DFT results

## monoclinic MgCuKSiS4 (#7), (2 1 -1) slab
r2SCAN results
surface energy: 0.4 J/m2

## tetragonal LaCaNa6Te2 (#129), (0 0 1) slab
r2SCAN results
surface energy: 0.2 J/m2

## BeGeN2 (Pna21), (120) surface
r2SCAN+rVV10 results
surface energy: 2.3 J/m2

## WBe2 (P63/mmc), (10-11) surface
r2SCAN results
surface energy: 3.5 J/m2

## rhombohedral Sr3Al2O6 (tristrontium aluminate) (#161), (11-20) slab
r2SCAN results
remark: perhaps lowered by a distortion
surface energy: 1.6 J/m2

## tetragonal In4GeTe5 (#87), (1 0 1) slab
r2SCAN+rVV10 results
surface energy: 0.4 J/m2

## monoclinic Ti3CN (#12), (1 0 -1) slab
r2SCAN results
surface energy: 2.0 J/m2

## Sc2SbBr2 (P-3m1), (0001) surface
r2SCAN results
surface energy: 0.0 J/m2

## tetragonal SnGa2CdP4 (#121), (1 0 2) slab
r2SCAN+rVV10 results
surface energy: 0.9 J/m2

## tetragonal Al4Zn3CaLi (#123), (1 0 0) slab
PBEsol results
surface energy: 1.1 J/m2

## (NO)(B2F7) (P21), (11-1) surface
r2SCAN+rVV10 results
remark: perhaps lowered by a distortion
surface energy: 0.2 J/m2

## tetragonal SnGaCo4MnCr (#123), (1 0 0) slab
r2SCAN results
surface energy: 1.9 J/m2

## chalcopyrite CuBS2, (1 1 0) slab
r2SCAN results
surface energy: 0.4 J/m2

## monoclinic C5H8ON2F4 (#15), (1 0 0) slab
r2SCAN+rVV10 results
surface energy: 0.1 J/m2

## Y2VO5 (Pnma), (103) surface
r2SCAN results
surface energy: 1.2 J/m2

## orthorhombic Ti2SrO5 (#63), (1 1 3) slab
r2SCAN results
surface energy: 0.8 J/m2